At the r²SCAN+rVV10 level, the vacancy left by removing a top Ga atom (originally bonded to 6 F) and 3 F on six-coordinated surface site of GaF3(01-12) (2.01 nm² surface cell) (remark: not checked against measurements) shows a change in energy once the other metal atoms can change sites of -0.97 eV.